Computed values

Calculations on zircon (ZrSiO4) with derived from HSE06, and from the study of self-trapping (r2SCAN, with the carrier's self-interaction removed), with any spin-orbit correction yield a calculated energy gap, corrected for any spin-orbit coupling, minus the depth of the self-trapped hole (STH) state measured from the VBM of 5.18 eV.
Calculations on P4O6 (P21/m) with derived from HSE06, and from the study of self-trapping (r2SCAN+rVV10, with the carrier's self-interaction removed), with any spin-orbit correction yield a calculated energy gap, corrected for any spin-orbit coupling, minus the depth of the self-trapped hole (STH) state measured from the VBM of 2.52 eV.
Calculations on BaGa2SiS6 (No. 1) with derived from HSE06, and from the study of self-trapping (r2SCAN, with the carrier's self-interaction removed), with any spin-orbit correction yield a calculated energy gap, corrected for any spin-orbit coupling, minus the depth of the self-trapped hole (STH) state measured from the VBM of 2.74 eV.
Calculations on Mg8Se7S (F-43m) with derived from HSE06, and from the study of self-trapping (r2SCAN, with the carrier's self-interaction removed), with any spin-orbit correction yield a calculated energy gap, corrected for any spin-orbit coupling, minus the depth of the self-trapped hole (STH) state measured from the VBM of 2.91 eV.
Calculations on K2ZnS2 (No. 72) with derived from HSE06, and from the study of self-trapping (r2SCAN, with the carrier's self-interaction removed), with any spin-orbit correction yield a calculated energy gap, corrected for any spin-orbit coupling, minus the depth of the self-trapped hole (STH) state measured from the VBM of 2.77 eV.
Calculations on Cs3(SeH)Se (No. 14) with derived from HSE06, and from the study of self-trapping (r2SCAN+rVV10, with the carrier's self-interaction removed), with any spin-orbit correction yield a calculated energy gap, corrected for any spin-orbit coupling, minus the depth of the self-trapped hole (STH) state measured from the VBM of 2.10 eV.
With derived from HSE06, and from the study of self-trapping (r2SCAN+rVV10, with the carrier's self-interaction removed), with any spin-orbit correction, we obtain for PF5 (No. 194) a calculated energy gap, corrected for any spin-orbit coupling, minus the depth of the self-trapped hole (STH) state measured from the VBM of 4.44 eV.
With derived from HSE06, and from the study of self-trapping (r2SCAN, with the carrier's self-interaction removed), with any spin-orbit correction, we obtain for RbKCO3 (No. 14) a calculated energy gap, corrected for any spin-orbit coupling, minus the depth of the self-trapped hole (STH) state measured from the VBM of 3.61 eV.
Calculations on orthorhombic SrZrO3 (No. 62) with derived from HSE06, and from the study of self-trapping (r2SCAN, with the carrier's self-interaction removed), with any spin-orbit correction yield a calculated energy gap, corrected for any spin-orbit coupling, minus the depth of the self-trapped hole (STH) state measured from the VBM of 3.69 eV.
Calculations on Cd2SnO4 (No. 55) with derived from HSE06, and from the study of self-trapping (r2SCAN+rVV10, with the carrier's self-interaction removed), with any spin-orbit correction yield a calculated energy gap, corrected for any spin-orbit coupling, minus the depth of the self-trapped hole (STH) state measured from the VBM of 1.58 eV.
Calculations on ZrSnO4 (No. 13) with derived from HSE06, and from the study of self-trapping (r2SCAN, with the carrier's self-interaction removed), with any spin-orbit correction yield a calculated energy gap, corrected for any spin-orbit coupling, minus the depth of the self-trapped hole (STH) state measured from the VBM of 3.33 eV.
With derived from HSE06, and from the study of self-trapping (r2SCAN, with the carrier's self-interaction removed), with any spin-orbit correction, we obtain for KGa2PS6 (No. 1) a calculated energy gap, corrected for any spin-orbit coupling, minus the depth of the self-trapped hole (STH) state measured from the VBM of 2.97 eV.